C6H15N3O7 (P21) (at 3 GPa) was studied in DSH, where its theoretical lowest direct bandgap equals 8.425 eV.

AuIn2SnBi (P3m1) (+1.5% biaxial strain in the (0001) plane) was studied in SCAN+rVV10, where its average DOS within approximately ±0.2 eV of the Fermi level equals 0.429 states/eV per atom, its total energy per atom referenced to zero strain equals 1.793 meV/atom and its mean in-plane normal stress in the tension-positive convention equals 0.886 GPa.